Calculated properties

Q: What does DFT (PBEsol) give for Al on Hf's site in a stack of amorphous HfO2 and amorphous SiO2 between TiN(001) electrodes with 1.7 more O per nm² (interface 1 (with the amorphous HfO<sub>2</sub>), 2.4 Å from the electrode's outermost plane, site with 1 N + 6 O neighbours, 8.6×10¹³ per cm²) (remark: one site in one model; not checked against measurements)?
A: The formation energy at the electrode's Fermi level (against fcc Al and hcp Hf) is 1.42 eV.

Q: What does rev-vdW-DF2//r2SCAN+rVV10 give for the reaction O-[C6H15Si]* + Hf(NMe2)4 → O-Hf(NMe2)3* + [C6H15Si]NMe2 (Hf(NMe2)4 = tetrakis(dimethylamido)hafnium) at a full inhibitor layer of butyl(dimethylamino)dimethylsilane (bound by SiMe2(nBu)(NMe2) + H* → SiC6H15* + C2H7N; 2.1 per nm²) on amorphous SiO<sub>2</sub> with 4.1 OH per 100 Å² of surface (surface cell area 1.45 nm²) (remark: not checked against measurements; from a constrained structure, not a true saddle; one patch of a glass that a learned potential made; the slab has a lower form; the true top may be higher)?
A: The transition-state energy (relative to the separated reactants) is 1.17 eV and the activation barrier (from the adsorbed state) is 1.97 eV.

Task: estimate the r2SCAN+rVV10 result for an antiparallel bilayer of HfS2 in AbC AcB stacking (at +2% biaxial strain, sites lettered from the bottom, anions in capitals) (remark: not checked against measurements).
Answer: interlayer spacing between the facing atomic planes 3.096 Å, electrostatic potential step (vacuum above minus below) 15.5 mV, interlayer shear mode of rigid layers 13.5 cm-1, interlayer breathing mode of rigid layers 30.4 cm-1, mean electrostatic potential at the upper layer's atoms minus the lower's 9.9 mV and electron transfer from the lower layer to the upper -0.38 ×10¹² cm⁻²

Task: estimate the r2SCAN meta-GGA result for Ga on Sc's site in Al3Sc (Pm-3m).
Answer: relaxation volume (216-site supercell) 1.2 Å³, distance from the defect atom to the nearest Al atom 2.86 Å and Bader charge of the Ga defect atom -0.48 e

Task: estimate the RPBE//rev-vdW-DF2 result for the reaction SiCl<sub>3</sub>CH<sub>3</sub>* → CH<sub>3</sub>* + SiCl<sub>3</sub>* on Si-terminated IrSi(011) (axes b < a < c) (remark: not checked against measurements).
Answer: reaction energy (each species adsorbed separately) -0.93 eV

Q: What does scalar-relativistic PBE0 give for an isolated system of one neutral carbon atom and one neutral silver atom (lowest electronic state found, relative to the separated-atom limit) (remark: not checked against measurements)?
A: The interaction energy (0.45 Å apart) is 795.1 eV, the interaction energy (0.5 Å apart) is 595.3 eV, the interaction energy (0.6 Å apart) is 335.6 eV, the interaction energy (0.7 Å apart) is 187.6 eV, the interaction energy (0.8 Å apart) is 107.0 eV and the interaction energy (0.9 Å apart) is 62.68 eV.

Task: estimate the rev-vdW-DF2 result for an adlayer of atomic Al on Al-terminated θ-CuAl2(001) (supercell area of 1.46 nm²) (remark: not checked against measurements).
Answer: mean formation energy per adsorbate (0.7 per nm², against Al(s)) 0.06 eV, mean formation energy per adsorbate (10.9 per nm², against Al(s)) -0.01 eV, mean formation energy per adsorbate (13.7 per nm², against Al(s)) -0.01 eV, mean formation energy per adsorbate (14.4 per nm², against Al(s)) -0.01 eV, mean formation energy per adsorbate (15.1 per nm², against Al(s)) 0.00 eV and mean formation energy per adsorbate (15.7 per nm², against Al(s)) 0.01 eV

Q: What does rev-vdW-DF2 give for an antiparallel bilayer of PtS2 on HfS2 in AbC CbA stacking (atomic planes listed from the bottom, A/B/C for anions, layers strained to share one in-plane unit cell) (remark: not checked against measurements; sensitive to the choice of valence shells)?
A: The energy relative to AbC AcB stacking is 77.38 meV per unit cell and the interlayer spacing between the facing atomic planes is 3.535 Å.

Q: What does r2SCAN-D4//ωB97X-D3(BJ) give for gaseous Rh(N2)⁻ (singlet, anion of: (dinitrogen)rhodium)?
A: The electronic energy of the triplet relative to the singlet is 0.35 eV.

Q: What does r2SCAN meta-GGA give for Tl substituting for In at the I1 intrinsic stacking fault on (0001) in InN (No. 186) (charge state 0) (remark: not checked against measurements)?
A: The segregation energy (on the site nearest the fault plane, negative if bound) is -0.016 eV, the segregation energy (on the lowest site near the fault, negative if bound) is -0.027 eV and the change in the fault energy per 1% of sites (estimated for a dilute random solution) is -0.4 mJ/m².

Q: What does r2SCAN+rVV10 give for a 3-atom Ru cluster on Ru(0001), with a full layer of H in fcc hollows (lowest-energy configuration found, surface reaction allowed) (remark: this method missed its lab check; it reacts with the surface, and a lower structure may well be missing)?
A: The binding energy per atom against isolated adatoms (positive if bound) is 1.20 eV, the energy per atom relative to the bulk metal is 1.58 eV and the binding energy per atom against free atoms (positive if bound) is 5.09 eV.

Q: What does transition-state theory on ωB97M(2)//PBE0-D3(BJ) give for the gas-phase reaction SiI4 + H2O → SiI3(OH) + HI (remark: not checked against measurements; the barrier from the reactants' complex may be much higher)?
A: The log10 of the rate per molecule in s⁻¹ under 100 Pa of the co-reactant (200 °C) is -6.1, the log10 of the rate per molecule in s⁻¹ under 100 Pa of the co-reactant (300 °C) is -4.4 and the log10 of the rate per molecule in s⁻¹ under 100 Pa of the co-reactant (400 °C) is -3.3.

Q: What does DLPNO-CCSD(T)/CBS//B3LYP-D4 plus ωB97M-V/SMD solvation give for the attack of F⁻(aq) that cleaves the Al–O linkage in Al(OH)<sub>2</sub>(H<sub>2</sub>O)–OSi(OH)<sub>3</sub> (a molecular model of aluminum silicate) (1 M etchant, 3 more waters treated explicitly, bond from the metal to the incoming group forms first) (remark: this method missed its lab check; the metal has fewer neighbors than in many solids, so may react far more easily than its film; the metal may hold too few waters; ωB97M-V's barriers on metals are below measured ones; forms with a further bridge, which can be much lower, were left out)?
A: The Gibbs energy barrier at 25 °C (largest rise from the reactants or any minimum reached first) is 77.3 kJ/mol and the log10 of the Eyring rate per bond in s⁻¹ (25 °C, 1 mol/L of etchant) is -0.8.

Task: estimate the r2SCAN + transition-state theory result for O-site vacancy in amorphous quaternary In–Ga–Zn–O, In:Ga:Zn = 1:3:6 (mean across samples) (remark: a learned potential made the glass; not checked against measurements).
Answer: log10 of the defect's diffusivity in cm²/s (charge +2, at 100 °C) -21.1, log10 of the defect's diffusivity in cm²/s (charge +2, at 200 °C) -17.0, log10 of the defect's diffusivity in cm²/s (charge +2, at 300 °C) -14.3 and log10 of the defect's diffusivity in cm²/s (charge +2, at 400 °C) -12.4

Q: What does ωB97M-V/SMD//B3LYP-D4 give for the aqueous cleavage of the Hf-O bond of Hf(OH)3-OY(OH)2(H2O) (a cluster model of doped or mixed HfO2) by HF (3 further explicit waters, etchant at 1 mol/L, a path on which the metal first binds the new group) (remark: this method missed its lab check; the change with temperature is unreliable; the metal has fewer neighbors than in many solids, so may react far more easily than its film; the metal may hold too few waters; ωB97M-V's barriers on metals are below measured ones; forms with a further bridge, which can be much lower, were left out)?
A: The Gibbs energy barrier at 80 °C (largest rise from the reactants or any minimum reached first) is 63.1 kJ/mol and the log10 of the Eyring rate per bond in s⁻¹ (80 °C, 1 mol/L of etchant) is 3.5.

Q: What does PBE0-D3(BJ)//ωB97X-D3(BJ) give for the gas-phase ion-pair formation e⁻ + SnMe(NH2)2 → SnMe(NH2)⁺ + NH2⁻ + e⁻ (remark: not checked against measurements)?
A: The thermochemical threshold energy at 0 K is 8.99 eV.

Task: estimate the optB88-vdW//rev-vdW-DF2 result for W(CH<sub>3</sub>NCH<sub>2</sub>) on Si-terminated tetragonal WSi<sub>2</sub>(112) (remark: the same calculation in rev-vdW-DF2 missed its lab check).
Answer: formation energy (against W(s), CH4(g), NH3(g) and H2(g)) 1.77 eV

Task: estimate the r2SCAN+rVV10 result for the band of the antisymmetric C-H stretch of CH3 bonded to N (the highest in wavenumber of 3 such; one mode per cell) at the reacting site after the step N-H* + HfCp(NMe2)3 → N-Hf(C5H5)(NMe2)2* + HNMe2 on β-phase Si<sub>3</sub>N<sub>4</sub> (0001) surface with areal densities of 6.0 NH<sub>2</sub>/nm² and 6.0 NH/nm² (1.5 nm² surface cell) (remark: such values missed their lab check in r2SCAN+rVV10; the product may have lower forms).
Answer: harmonic wavenumber 3098 cm-1, anharmonic wavenumber (Morse estimate) 2970 cm-1 and harmonic wavenumber with D in place of H 2290 cm-1

Q: What does HSE06 hybrid DFT give for an O atom (bonded to 1 Si at 1.64 Å and 2 Ga at 1.96 to 2.25 Å; 0.7 Å into the amorphous SiO2 from the interface at the metal face (0001) of Al0.25Ga0.75N) in a stack of Al<sub>0.25</sub>Ga<sub>0.75</sub>N with SiO<sub>2</sub> films on its polar faces (remark: one small model of the interface)?
A: The intrinsic-atomic-orbital (IAO) charge of O (ground state) is -0.82 e.

Task: estimate the scalar-relativistic r2SCAN result for an isolated system of one neutral hydrogen atom and one neutral neon atom (energetically lowest electronic state obtained).
Answer: highest occupied orbital energy (1.2 Å apart) -5.01 eV, highest occupied orbital energy (1.3 Å apart) -5.57 eV, highest occupied orbital energy (1.4 Å apart) -6.07 eV, highest occupied orbital energy (1.5 Å apart) -6.50 eV, highest occupied orbital energy (1.6 Å apart) -6.85 eV and highest occupied orbital energy (1.8 Å apart) -7.36 eV

Q: What does transition-state theory on r2SCAN+rVV10 give for the reaction BuNH2 → C4H10N* + H* (by N-H scission; BuNH2 = butylamine) on pristine W(110) (supercell area 1.13 nm², p<sub>gas</sub> = 10 Pa) (remark: this method missed its lab check on sticking probabilities; with estimated vibrations)?
A: The log10 of the prefactor of the reaction from the adsorbed state in s⁻¹ (250 °C) is 12.3 and the log10 of the rate constant of the reaction from the adsorbed state in s⁻¹ (250 °C) is 4.6.

Task: estimate the r2SCAN meta-GGA result for a Si dangling bond (backed by two Si and one O) near the interface of SiO2 on Si(001) (1.2 Å into the Si from interface 1, total charge 0, reaction: Si-H → bare Si + H in a nearby bond) (remark: one path at one site in one model; only H's modes are counted; the same calculation in HSE06 missed its lab check).
Answer: zero-point correction to the forward barrier (with hydrogen) -0.067 eV, zero-point correction to the forward barrier (with deuterium) -0.047 eV, zero-point correction to the reverse barrier (with hydrogen) -0.047 eV, zero-point correction to the reverse barrier (with deuterium) -0.033 eV, zero-point correction to the reaction energy (with hydrogen) -0.020 eV and zero-point correction to the reaction energy (with deuterium) -0.014 eV

Q: What does RPBE give for a 4-atom Co cluster on TiN(111) terminated by a complete NH layer at the positions of the next N layer (unreacted on the surface) (remark: the same calculation in r2SCAN+rVV10 missed its lab check; an idealized termination)?
A: The energy of the heaped or upright form less the flat-lying form is 0.55 eV.

Task: estimate the r2SCAN+rVV10 result for a short-circuited NbN(111)/Zn<sub>0.67</sub>Mg<sub>0.33</sub>O(0001)/NbN(111) capacitor with a wurtzite film and Nb-terminated electrodes (8 cation planes thick, ordered alloy with zigzag chains of the rarer cation, rock-salt NbN strained to fit the film, single domain, at the interface that the polarization points away from) (remark: not checked against measurements; an interface reacted).
Answer: areal density of contacts from the film's Mg to the electrode's Nb 11.0 per nm², shortest length of contacts from the film's Mg to the electrode's Nb 3.15 Å and mean length of contacts from the film's Mg to the electrode's Nb 3.29 Å

Q: What does r2SCAN+rVV10//rev-vdW-DF2 give for SiH3N(C(CH3)(NCH(CH3)2))(CH(CH3)2) adsorbed on Ni-terminated δ-Ni2Si(100) (axes b < a < c) (remark: the same calculation in rev-vdW-DF2 missed its lab check on binding energies)?
A: The harmonic free energy of adsorption at 10 Pa (200 °C) is -1.65 eV, the harmonic free energy of adsorption at 10 Pa (300 °C) is -1.32 eV and the harmonic free energy of adsorption at 10 Pa (400 °C) is -1.00 eV.

Task: estimate the r2SCAN + T-matrix result for W on B's site in zinc-blende BP (F-43m) (charge -1) (remark: not checked against measurements).
Answer: resonant phonon-scattering frequency 3.2 THz

Q: What does B2GP-PLYP-D3(BJ)//ωB97X-D3(BJ) give for the gas-phase dissociative electron attachment e⁻ + GeH2(CF3) → GeH(CF3) + H⁻ (remark: not checked against measurements)?
A: The thermochemical threshold energy at 0 K is 1.76 eV.

Task: estimate the r2SCAN + spin-orbit coupling result for LaNi<sub>2</sub>AsN (No. 63) (r2SCAN-relaxed structure, a < c < b).
Answer: ballistic conductance per area (across the (001) plane) 0.491 ×10¹⁵ S/m², ballistic conductance per area (across the (100) plane) 0.535 ×10¹⁵ S/m², ballistic conductance per area (across the (010) plane) 0.401 ×10¹⁵ S/m², ballistic conductance per area (across the (110) plane) 0.529 ×10¹⁵ S/m², ballistic conductance per area (across the (101) plane) 0.529 ×10¹⁵ S/m² and ballistic conductance per area (across the (011) plane) 0.494 ×10¹⁵ S/m²

Q: What does HSE06 ΔSCF on r2SCAN geometries give for the Cl<sub>O</sub>–v<sub>Al</sub> pair in sapphire (Al<sub>2</sub>O<sub>3</sub>) (charge -2, atom: O with 3 Al at 1.76 to 1.83 Å, 2.1 Å from the defect) (remark: such values missed their lab check)?
A: The core-level O 1s binding-energy shift (relative to the perfect crystal) is -2.14 eV.

Task: estimate the HSE06 (relaxed in HSE06) result for O-site vacancy in amorphous quaternary In–Ga–Zn–O, In:Ga:Zn = 3:1:1 (structure 8, 168 atoms per cell, E<sub>F</sub> = E<sub>C</sub>, μ = ½E(O<sub>2</sub>)) (remark: a learned potential made the glass; not checked against measurements).
Answer: formation energy at the most stable site (charge +2) 1.23 eV and formation energy at the most stable site (charge 0) 2.53 eV

Q: What does PBEsol ΔSCF on r2SCAN geometries give for a W atom (bonded to 13 W at 2.71 to 3.23 Å and 1 Al at 2.73 Å; bonded to the added Al; 2.2 Å into the electrode from the electrode's outer plane) at Al on W's site (in the electrode's outer plane) in a stack of amorphous Al<sub>2</sub>O<sub>3</sub> sandwiched between W(110) electrodes with 6.2 additional O atoms/nm² (remark: atoms' shifts narrowly missed their lab check; one small model of the interface; the stack has a lower, rebuilt form; includes a wider rearrangement of the stack)?
A: The core-level W 4f7/2 binding energy (from the Fermi level, calibrated to one measured line) is 31.03 eV, the core-level W 4f binding-energy shift (relative to the mean line inside the electrode without the defect) is -0.13 eV, the initial-state part of the W 4f shift (relative to the mean line inside the electrode without the defect) is -0.12 eV and the final-state (screening) part of the W 4f shift (relative to the mean line inside the electrode without the defect) is -0.01 eV.

Task: estimate the r2SCAN+rVV10 result for wurtzite Al<sub>0.67</sub>Sc<sub>0.33</sub>N alloyed with Y at 12.5% of the cation sites (zero external stress, single Al<sub>26</sub>Sc<sub>16</sub>Y<sub>6</sub>N<sub>48</sub> SQS cell, lowest-lying free (unconstrained) switching path found, 48-f.u. cell) (remark: not checked against measurements).
Answer: switching barrier 52.0 meV per formula unit